Computed values

compound & system & method & remark & effective correlation energy U (charge -1) [eV] & effective correlation energy U (charge -2) [eV] \\
\hline
vacant Al site close to the coherent, pseudomorphic Al0.25Ga0.75N/GaN(0001) interface & 1.6 Å into Al0.25Ga0.75N from interface 1, Ga-face (0001) GaN against Al0.25Ga0.75N, site bonded to 4 N & HISS & one site in one model; the same calculation in HSE06 missed its lab check & 0.51 & 0.38 \\